r2SCAN+rVV10 gives antipolar orthorhombic (Pbca) ZrO2 with S on 6.25% of the anion sites (fully relaxed Zr32O60S4 supercell) a volume per cation of 34.87 Å3. r2SCAN-D4//ωB97X-D3(BJ) gives the gas-phase ion-pair formation e⁻ + Y(NMe2)2(OH) → Y(NMe2)2⁺ + OH⁻ + e⁻ (remark: not checked against measurements) a thermochemical reaction threshold ΔE(0 K) of 8.71 eV. HSE06 on r2SCAN geometries predicts that CdSe (#186) (wurtzite, uniaxial tension along [10-10], all other stress components relaxed) (remark: on a coarse k-mesh that may miss the band edges) has an energy gap E_g at the strain of maximum r2SCAN stress of 0.90 eV. r2SCAN with a full core hole gives an O atom (neighbours Ga at 1.84 Å (which has 5 O), Zn at 1.90 Å (4 O), Zn at 1.93 Å (3 O)) in non-crystalline Ga-Zn oxide of metal composition Ga:Zn = 2:1 (defect-free, melt-quenched sample 8, broadened by 1 eV, energy scale aligned to the experimental peak of ZnO) (remark: such values missed their lab check; a learned potential made the glass) a leading-edge position of the O K-edge XAS at σ_abs = 0.25 Mb of 532.09 eV, a center of gravity of the O K-edge absorption from 528 to 548 eV of 538.81 eV and an O K-edge absorption peak energy (single peak) of 537.4 eV. harmonic transition-state theory on optB88-vdW//rev-vdW-DF2 gives the NiSi2(111) surface reaction NiCl2* → NiCl* + Cl* (Si-terminated slab, 15.6 at./nm² of preadsorbed Si) (cell cross-section 1.15 nm^2) (remark: the same calculation in rev-vdW-DF2 missed its lab check on clean surfaces' barriers; an adsorbed state may be short-lived) a log10 of the backward rate constant in site⁻¹ s⁻¹ at 300 °C and unit coverages of 8.8. HSE06 ΔSCF on r2SCAN+rVV10 geometries predicts that a surface O atom (bonded to 2 H and Al; donating an H bond to O; 0.3 Å below the adsorbate-free surface's top heavy atom) beside intact adsorbed EtOH on hydroxylated (0001)-oriented α-Al2O3 slab with 5.1 singly coordinated and 5.1 bridging OH groups per nm² (at a coverage of 0.73/nm²) (remark: a bond of the surface opens) has an E_B(O 1s) (adsorbate-free surface E_vac = 0, calibrated to one experimental line) of 539.82 eV and an O 1s chemical shift referenced to the substrate's own O 1s line of 3.33 eV. r2SCAN+rVV10 predicts that the etch step *TiF + *O + HF(g) + HF(g) → *TiF-F + *O-H + HF(g), where F is shared with Ti (HF splitting its H-F bond over TiF and O, with a second HF as the proton's relay) on fluorinated anatase TiO2(101) with 5.2 terminal and 5.2 bridging F per nm² (at a site with one Ti that starts bonded to O at 1.86, O at 1.93, O at 1.93, O at 1.96, O at 2.00 and F at 1.98 Å, 1.16 nm² cell) (remark: not checked against measurements; an adsorbed atom ends beneath the surface) has a reaction energy ΔE at the most favourable site found (isolated reactants to isolated products) of 0.28 eV. hybrid DFT (HSE06) gives a zirconium–hafnium defect pair (ZrAl–HfAl) in wurtzite AlN (#186) (charge 0, spin 1, about Cs symmetry, nucleus: Zr with 5 N at 2.09 to 2.79 Å, part of the defect and with the most spin) (remark: hardly checked against measurements for such a metal; the ground state is unsure; much of the isotropic part may be the PAW potential's error; the isotropic part is numerically unsure by about 3 MHz; the orbital term is left out, and may be large; the isotropic part lacks core polarization) a ⁹¹Zr isotropic hyperfine coupling constant of 10.6 MHz. RPBE on r2SCAN geometries gives Bi on Al's site in AuAl2 (Fm-3m) (rich limits set by the pure elements or spontaneous vacancies, ignoring other compounds) (remark: not checked against measurements) a solution energy of Bi under Au-rich conditions, relative to bulk Bi of 1.30 eV and a solution energy of Bi under Al-rich conditions, relative to bulk Bi of 1.93 eV. binary-encounter-Bethe (BEB) theory on Hartree-Fock orbitals with an ωB97M-V threshold gives gaseous MnEt(CO)5 (name: pentacarbonyl(ethyl)manganese) (remark: not checked against measurements; its ionization threshold is unsure) a maximum total EI cross section of 21.5 Å² and an electron energy at the ionization cross section maximum of 94 eV. DFT (r2SCAN) predicts that an O atom (bonded to 3 Ga; 2.72 Å from the defect) at interstitial H (charge -1; as a hydroxyl; nearest metals Ga at 2.4 Å, Ga at 2.4 Å, Ga at 2.5 Å, Ga at 2.7 Å and In at 2.9 Å) in non-crystalline In-Ga oxide of metal composition In:Ga = 1:2 (remark: not checked against measurements; a learned potential made the glass; metals trap two of the electrons, and in HSE06 such forms are almost never as stable as charge +1; includes a lasting rearrangement of the glass; without the cell's charged background, about 0.2 eV higher per unit of positive charge; with the core hole its sign may differ) has an initial-state contribution to the O 1s binding energy shift from the average over O atoms in the defect-free film of 0.88 eV and an initial-state contribution to the O 1s binding energy shift, referenced to the same atom with no defect present of 0.07 eV. rev-vdW-DF2 gives outward hopping of F atoms at the TiSi(210) surface with Si/Ti termination (axes b < c < a, the most weakly bound atom of an adsorbed layer of 10.3 F atoms/nm² (10 per cell), with the others left on the surface, from its most stable site up to 2.15 Å deep to that on the surface) (remark: not checked against measurements; metastable, as a structure with a displaced host atom lies over 1 eV lower; not the effective barrier, as the route passes a lower minimum that would trap the atom) a transition-state energy relative to the initial state, excluding zero-point energy of 0.09 eV. RPBE//r2SCAN+rVV10 gives the reaction GeH4(g) + H* → GeH3* + H2(g) (exchange with a surface group; the molecule's H atom bonds to the surface group's H atom, and the rest of the molecule stays on the surface) at a surface In atom on H-precovered InN(0001) (three out of four top-layer atoms carry H, 1.30 nm² simulation cell) (remark: not checked against measurements) an activation energy from the adsorbed state of 0.90 eV, an E_TS − E(separated reactants) of 0.85 eV and a reverse barrier from the adsorbed products of 0.99 eV. HSE06 ΔSCF on r2SCAN+rVV10 geometries gives a Si atom (bonded to C and 2 Cl, and to 2 O of the surface) of intact adsorbed Si(nPr)Cl3 on surface-hydroxylated m-ZrO2(-111) (4.5 OH_br/nm²) (at a coverage of 0.75/nm²) (remark: not checked against measurements; partly dissociated, with a bond stretched by over 18%; at best metastable, as a reacted form is lower; a bond of the surface opens) a core-level Si 2p3/2 binding-energy shift (relative to Si bonded to C and 3 Cl in gaseous Si(nPr)Cl3) of -1.80 eV. PBEsol on r2SCAN geometries gives gold diffusing interstitially in NbSi2 (#180) (remark: not checked against measurements) a migration energy for three-dimensional diffusion of 1.04 eV and a solution energy at the highest saddle point, relative to bulk Au of 5.11 eV. harmonic transition-state theory on RPBE//rev-vdW-DF2 predicts that the conversion of surface-bound SiC(CH3)(NCH3)2 to Me-amd and atomic silicon adsorbates on nickel (111) (Me-amd: N,N'-dimethylacetamidinate) (remark: the saddle has no imaginary mode on a rigid slab) has a log10 of the rate constant of the forward reaction in s⁻¹ at 200 °C of 11.1, a log10 of the rate constant of the forward reaction in s⁻¹ at 300 °C of 11.4, a log10 of the rate constant of the forward reaction in s⁻¹ at 400 °C of 11.6 and a log10 of the backward rate constant in site⁻¹ s⁻¹ at 300 °C and unit coverages of -4.8. r2SCAN with HSE06 band edges predicts that interstitial Si in luzonite Ga3AlAs4 (P-43m) (an ordered alloy, with the pure elements as reservoirs) (remark: a lower state may be missing; not checked against measurements) has a ΔH_f (E_F = E_VBM + E_g/2) of 4.17 eV and a ground-state defect charge for E_F − E_V = E_g/2 of 2 e. rev-vdW-DF2//r2SCAN+rVV10 gives the reaction F* + BF2* → BF3 (ligand's removal by a reducing agent's fragment; following BF3 → BF2* + F*; the grafted B is bonded to one Al of the surface) on bare Al(111) surface (periodic surface cell, 1.10 nm²) (remark: not checked against measurements) a ΔE to the non-interacting products (reaction energy) of -0.11 eV and an E_rxn, adsorbed final state, no desorption of 0.00 eV. LAK ΔSCF on r2SCAN geometries predicts that an O atom (neighbours Ga at 1.81 Å (which has 4 O), Zn at 1.96 Å (4 O), Zn at 2.13 Å (6 O)) in non-crystalline Ga-Zn oxide of metal composition Ga:Zn = 5:1 (defect-free, melt-quenched sample 5) (remark: not checked against measurements; a learned potential made the glass) has an O 1s XPS binding energy shift vs. the mean over O atoms in the defect-free film of -0.62 eV. BEEF-vdW on rescaled rev-vdW-DF2 geometries gives interstitial N in the subsurface of Si-terminated TaSi2(10-12) (least strongly bound atom of the N adlayer (4.9 nm⁻², 5 per cell), lowest-energy site at a depth of up to 2.15 Å, other adatoms remaining on the surface) (remark: the same calculation in rev-vdW-DF2 missed its lab check on pure metals) an energy relative to the N adatom of 0.53 eV. LAK on r2SCAN geometries gives an O atom (bonded to 2 Ga and 1 Zn; 2.92 Å from the defect) at interstitial H (charge -1; as H on metal; nearest metals Ga at 1.5 Å, Ga at 2.6 Å, Ga at 2.8 Å, Ga at 3.4 Å and Zn at 3.4 Å) in amorphous mixed oxide of indium, gallium and zinc in the atomic proportions 1:2:1 (remark: such values missed their lab check; a learned potential made the glass; usually not the lowest form at this charge; includes a lasting rearrangement of the glass) a nuclear quadrupole coupling constant C_Q of ¹⁷O of -5.11 MHz. TASK predicts that a Si monovacancy in the vicinity of the Si0.75Ge0.25(110)/SiO2 interface with Si0.75Ge0.25 biaxially strained to the Si lattice parameter (z = 4.7 Å into Si0.75Ge0.25, with z = 0 at interface 1, site surrounded by 1 Ge and 3 Si nearest neighbours) (remark: one site in one model; the same calculation in HSE06 missed its lab check) has a U_eff (q = -1) of 0.26 eV. r2SCAN+rVV10 predicts that a short-circuited W(110)/wurtzite Al0.67Sc0.33N(0001)/W(110) capacitor (8 cation planes thick, ordered alloy with zigzag chains of the rarer cation, bcc W strained to fit the film, abrupt single-domain model, with 2/3 N added for each outermost cation at its top interface, polarized toward the top interface) (remark: not checked against measurements) has a film-center-to-bulk ratio of out-of-plane polarization of 105 %. PW6B95-D3(BJ)//ωB97X-D3(BJ) gives an intermediate of the gas-phase addition MoO2(acac)2 + NH3 → Mo(NH2O)(acac)2(OH) (singlet, whose only reacting bonds are the old H-N and the new N-O; acac: acetylacetonate) (remark: not checked against measurements) an enthalpy relative to the separated reactants at 298 K of 220.0 kJ/mol. harmonic transition-state theory on r2SCAN+rVV10//rev-vdW-DF2 gives Si2H6* → SiH3SiH2* + H* on Mo(110) precovered with 6.2 I/nm² (cell cross-section 1.12 nm^2) (remark: the same calculation in rev-vdW-DF2 missed its lab check on clean surfaces' barriers; it may split as it lands; the saddle is mainly another motion than the bond's breaking; may be too fast, as any rise to the separated fragments isn't counted; a reactant or product has no intact minimum) a log10 of the rate constant of the forward reaction in s⁻¹ at 200 °C of 10.1, a log10 of the rate constant of the forward reaction in s⁻¹ at 300 °C of 10.2 and a log10 of the rate constant of the forward reaction in s⁻¹ at 400 °C of 10.3. rev-vdW-DF2 gives the reaction Hf(N(CH3)2)4(g) + SiH3N(CH3)2(g) → HfSi(s) + HN(CH3)2(g) + 4 CH3NCH2(g) + 3 H2(g) (remark: this method missed its lab check, putting depositions too far uphill) an electronic energy change of the reaction, ΔE of 5.14 eV, a Gibbs reaction energy at 200 °C, all gases at 1 bar each of 0.68 eV, a Gibbs reaction energy at 300 °C, all gases at 1 bar each of -0.12 eV and a Gibbs reaction energy at 400 °C, all gases at 1 bar each of -0.92 eV. one-shot HSE06 on r2SCAN+rVV10 orbitals and geometries predicts that an unsupported (110) thin film of fluorite-structured CeO2 (Fm-3m) with 8 cation layers (with 2 adsorbed NH3 per face in a 42 Å² surface unit cell) (remark: not checked against measurements; sensitive to the arrangement of H; one-shot gaps come out too wide in this compound; the k-mesh can miss a band edge) has an EA (average of both surfaces) of 0.54 eV and a calculated energy band gap (counting any surface states) of 4.2 eV. r2SCAN+rVV10 predicts that a C atom (bonded to 2 H, C and S) of intact adsorbed BuSH on clean m-HfO2(-111) (at a coverage of 0.76/nm²) has a min. C-H bond distance of 1.09 Å, a max. C-H bond distance of 1.10 Å, a bonded C–C distance of 1.52 Å, an interatomic distance between bonded C and S atoms of 1.82 Å and a height relative to the topmost heavy atom of the surface before adsorption of 2.0 Å. r2SCAN+rVV10 gives one Ar atom in vitreous Ta3N5 (at one cell's bottleneck, in a ring of 5 Ta and 5 N atoms, centred 1.78 Å from the nearest atom of the undisturbed glass, closest contact Ar to N 2.44 Å) (remark: a learned potential made the glass; bonds of the glass change; a lower path may be missing) a distance covered in the barrier-crossing hop of 3.2 Å, a max. net displacement of a matrix atom in the diffusion jump of 1.7 Å, a single-hop migration barrier from the shallower site (coarser settings) of 0.86 eV and an activation energy for that single hop out of the deeper well (coarser computational settings) of 2.92 eV. B2GP-PLYP-D3(BJ)//ωB97X-D3(BJ) predicts that the gas-phase ion-pair formation e⁻ + TeMe(NEt2) → Te(NEt2)⁺ + CH3⁻ + e⁻ (remark: not checked against measurements; a ground state's spin is unsure) has a thermochemical reaction threshold ΔE(0 K) of 9.24 eV. HSE06 on r2SCAN geometries predicts that an In atom (bonded to 5 O at 2.06 to 2.17 Å) in amorphous In-Zn oxide (In:Zn = 5:1) (defect-free, quenched sample 3) (remark: such values missed their lab check, which had only other elements; a learned potential made the glass) has a quadrupole coupling constant C_Q of ¹¹⁵In of 247 MHz. BEEF-vdW on rescaled rev-vdW-DF2 geometries gives one indium atom incorporated on the nickel sublattice of NiAl at 1.4 Å below the aluminum-terminated (100) face (In moves off-site on relaxation) (remark: the same calculation in rev-vdW-DF2 missed its lab check on pure metals; metastable, as the impurity lies over 1 eV lower away from the site) a segregation energy E_seg with respect to the same type of site at a depth of 4.3 Å (negative if this site is favoured) of -0.87 eV.